bare TiN(100), C atom (bonded to 3 H and C; one of 4 alike) of intact adsorbed SiH3(NiPr2), coverage 0.86 per nm²
functional: PBEsol ΔSCF on r2SCAN+rVV10 geometries
remark: not checked against measurements; the hole is probably overscreened in this small cell; a charge-transfer final state, so the main line may lie higher
ΔBE(C 1s) vs. C bonded to 3 H and C in SiH3(NiPr2)(g) after adding Φ of the adsorbate-free surface: -1.35 eV

pristine Ru(0001), C atom (in C9H15Pt; bonded to H, 2 C and Pt, and to Ru of the surface; C-C 1.46 to 1.48 Å, C-Pt 2.41 Å, C-surface Ru 2.32 Å; one of 2 alike) of the adsorbed product of the step Pt(MeCp)Me3 → C9H15Pt* + H* (Pt(MeCp)Me3 dissociates at a C-H bond of the ring's methyl), coverage 0.99 per nm²
functional: r2SCAN ΔSCF on r2SCAN+rVV10 geometries
remark: not checked against measurements; the product may have lower forms
core-level C 1s binding-energy shift (relative to C bonded to H, 2 C and Pt in gaseous Pt(MeCp)Me3, 1.43, 1.43 and 2.33 Å from its heavy neighbours, after adding the adsorbate-free surface's work function): 0.08 eV
initial-state part of the C 1s shift (relative to C bonded to H, 2 C and Pt in gaseous Pt(MeCp)Me3, 1.43, 1.43 and 2.33 Å from its heavy neighbours, after adding the adsorbate-free surface's work function): 2.45 eV
final-state (screening) part of the C 1s shift (relative to C bonded to H, 2 C and Pt in gaseous Pt(MeCp)Me3, 1.43, 1.43 and 2.33 Å from its heavy neighbours, after adding the adsorbate-free surface's work function): -2.37 eV